formula & space group & system & functional & remark & result \\
\hline
MoS$_{2}$ (2H, freestanding monolayer, 4% biaxial tension) with Re in place of one Mo atom & - & - & HSE & - & upper limit of the stable charge-state range 1 e; minimum stable charge state 0.00 e \\
CuAu-ordered Ga$_{0.5}$Al$_{0.5}$As & P$\bar{4}$m2 & point defect Cd$_{\mathrm{Ga}}$, chemically ordered alloy & HSE & not checked against measurements & max. stable charge state q 0.00 e; lowest thermodynamically stable charge state -1 e \\
Zn$_{2}$SnO$_{4}$ & P4$_{1}$22 & point defect Sb$_{\mathrm{Sn}}$ & r²SCAN with HSE06 band edges & a further charge may be stable; this method missed its lab check & max. stable charge state q 1 e; lowest thermodynamically stable charge state 0.00 e \\
3C-SiC & - & vanadium-on-Si substitution & r²SCAN with HSE06 band edges & a further charge may be stable; this method missed its lab check & max. stable charge state q 1 e; lowest thermodynamically stable charge state 0.00 e \\
isolated H adatom on an unsupported 1T-PtS$_{2}$ monolayer & - & - & dielectric-dependent range-separated hybrid r²SCAN & - & upper limit of the stable charge-state range 1 e; minimum stable charge state -1 e \\
HfZrO4 & Cmmm & La on Zr's site & HSE & a lower state may be missing; a further charge may be stable; not checked against measurements & max. stable charge state q 1 e; lowest thermodynamically stable charge state -1 e \\
wurtzite GaN & - & point defect Cr$_{\mathrm{i}}$ & DD-RSH-CAM & a lower state may be missing; a further charge may be stable; this method missed its lab check & max. stable charge state q 3 e; lowest thermodynamically stable charge state 0.00 e \\
zinc-blende Ge$_{0.5}$Si$_{0.5}$ & - & point defect In$_{\mathrm{Si}}$ & HSE & a further charge may be stable; not checked against measurements & max. stable charge state q 0.00 e; lowest thermodynamically stable charge state -1 e \\
ordered Sc$_{0.125}$Al$_{0.875}$N & Cm & point defect B$_{\mathrm{N}}$, chemically ordered alloy, 2a site, 4 Al neighbors, mean bond length 1.94 Å & HSE & a further charge may be stable & max. stable charge state q 4 e; lowest thermodynamically stable charge state -2 e \\
c-BN & - & point defect Cr$_{\mathrm{i}}$ & DD-RSH-CAM & a lower state may be missing; this method missed its lab check & max. stable charge state q 3 e; lowest thermodynamically stable charge state -2 e \\
zinc-blende AlAs & F-43m & interstitial Li & r²SCAN with HSE06 band edges & a lower state may be missing & max. stable charge state q 1 e; lowest thermodynamically stable charge state 0.00 e \\
ordered Ga$_{0.125}$Al$_{0.875}$N & Cm & point defect P$_{\mathrm{N}}$, ordered alloy, lattice site 2a, coordination shell Al ×3, Ga ×1 at avg. 1.91 Å & DD-RSH-CAM & a further charge may be stable & max. stable charge state q 6 e; lowest thermodynamically stable charge state 0.00 e \\
anatase TiO$_{2}$ & I4$_{1}$/amd & point defect Ag$_{\mathrm{Ti}}$ & HSE & a charge may not be stable; a further charge may be stable & max. stable charge state q 3 e \\
ordered Ge$_{0.25}$Si$_{0.75}$ & P$\bar{4}$m2 & point defect Ta$_{\mathrm{i}}$, chemically ordered alloy & DD-RSH-CAM & a lower state may be missing; a charge may not be stable; this method missed its lab check & max. stable charge state q 2 e \\
cubic GaAs & - & point defect Pb$_{\mathrm{Ga}}$ & r²SCAN with HSE06 band edges & this method missed its lab check & max. stable charge state q 1 e; lowest thermodynamically stable charge state 0.00 e \\
monoclinic ZrO$_{2}$ & - & point defect Na$_{\mathrm{i}}$ & DD-RSH-CAM & a lower state may be missing; a further charge may be stable; this method missed its lab check & max. stable charge state q 1 e; lowest thermodynamically stable charge state 0.00 e \\
zinc-blende InAs & F-43m & Ru on In's site & DD-RSH-CAM & a lower state may be missing; this method missed its lab check & max. stable charge state q 1 e; lowest thermodynamically stable charge state 0.00 e \\
zinc-blende InP & F$\bar{4}$3m & point defect Fe$_{\mathrm{In}}$ & r²SCAN+rVV10 with HSE06 band edges & this method missed its lab check & max. stable charge state q 0.00 e; lowest thermodynamically stable charge state -1 e \\
hawleyite (CdS) & - & point defect Mo$_{\mathrm{Cd}}$ & DD-RSH-CAM & - & max. stable charge state q 2 e; lowest thermodynamically stable charge state 0.00 e \\
monoclinic HfO$_{2}$ & - & point defect B$_{\mathrm{O}}$, 4e site, 3 Hf + 1 O neighbors, mean distance 2.19 Å & r²SCAN with HSE06 band edges & a further charge may be stable & max. stable charge state q 5 e; lowest thermodynamically stable charge state -3 e \\
Si-I & - & point defect Ca$_{\mathrm{Si}}$ & HSE & - & max. stable charge state q 1 e \\
MgAl2O4 spinel & Fd-3m & Ba on Mg's site & HSE & the carriers may be the host's own; a charge may not be stable & max. stable charge state q 2 e \\
monoclinic As2Se3 & P21/c & Si on As's site, on the 4e site with 3 Se neighbours at a mean 2.42 Å & HSE & a further charge may be stable; not checked against measurements & max. stable charge state q 1 e; lowest thermodynamically stable charge state -1 e \\
sinoite (Si$_{2}$ON$_{2}$) & - & point defect Ti$_{\mathrm{i}}$ & HSE & a lower state may be missing; this method missed its lab check & max. stable charge state q 3 e \\
fluorite CeO$_{2}$ & - & point defect In$_{\mathrm{Ce}}$ & DD-RSH-CAM & a further charge may be stable; this method missed its lab check & max. stable charge state q 2 e; lowest thermodynamically stable charge state -1 e \\
tetragonal BaTiO$_{3}$ & P4mm & point defect W$_{\mathrm{Ti}}$ & DD-RSH-CAM & the perfect host is probably unstable at 0 K; a further charge may be stable & max. stable charge state q 2 e; lowest thermodynamically stable charge state 0.00 e \\
ZnInGaO$_{4}$ & R3m & point defect Si$_{\mathrm{Zn}}$ & HSE & a further charge may be stable & max. stable charge state q 2 e; lowest thermodynamically stable charge state 0.00 e \\
corundum-type Ga$_{2}$O$_{3}$ & - & point defect P$_{\mathrm{O}}$ & DD-RSH-CAM & this method missed its lab check & max. stable charge state q 7 e; lowest thermodynamically stable charge state -1 e \\
tetragonal PbTiO$_{3}$ & P4mm & point defect Bi$_{\mathrm{Pb}}$ & r²SCAN with HSE06 band edges & a further charge may be stable; this method missed its lab check & max. stable charge state q 1 e; lowest thermodynamically stable charge state 0.00 e \\
rhombohedral LaAlO$_{3}$ & - & point defect Si$_{\mathrm{Al}}$ & r²SCAN with HSE06 band edges & a further charge may be stable; this method missed its lab check & max. stable charge state q 1 e; lowest thermodynamically stable charge state 0.00 e \\
alpha-quartz SiO2 & P3221 & Hf on Si's site & DD-RSH-CAM & the carriers may be the host's own; a charge may not be stable & max. stable charge state q 2 e \\
α-TeO$_{2}$ & - & point defect As$_{\mathrm{Te}}$ & HSE & not checked against measurements & max. stable charge state q 1 e; lowest thermodynamically stable charge state -1 e \\